Calculations on a C atom (in C8H11O2Si; bonded to H and 2 C; one of 5 alike) of the adsorbed product of the step O-H* + SiPh(OMe)3 → O-SiPh(OMe)2* + MeOH on α-cristobalite SiO2(101) with 4.9 single silanols per nm² (coverage 0.61 per nm²) with r2SCAN+rVV10 (remark: the product may have lower forms) yield an interatomic distance between bonded C and H atoms of 1.08 Å, an internuclear distance of the carbon-carbon bond of 1.39 Å and a height h above the top non-H atom of the adsorbate-free slab of 4.5 Å.